rVV10 run on WMo3Se6Te2 (space group P-6m2), P substituting for Te, 1 in 6 (remark: doubtful: the moment doesn't fit the electron count, so bands are partly filled on this k-mesh) finished: net spin moment of the cell = 0.806 μB, largest spin moment on one atom = 0.118 μB
r2SCAN+D3(BJ) run on In₆GaPAs₆ (space group Cm), point defect Sn(As) (site 2 of 6), 1/18 substitution (remark: doubtful: the moment doesn't fit the electron count, so bands are partly filled on this k-mesh) finished: net spin moment of the cell = 0.556 μB, largest spin moment on one atom = 0.080 μB
PBEsol run on ilmenite-type CuVO3 (space group R-3), Ir substituting for Cu, 1 in 8 finished: net spin moment of the cell = 2 μB, largest spin moment on one atom = 0.336 μB
r2SCAN run on ferroelectric lithium metaniobate (space group R3c), point defect Te(Nb), 25% Te doping (remark: doubtful) finished: net spin moment of the cell = 0.440 μB, largest spin moment on one atom = 0.067 μB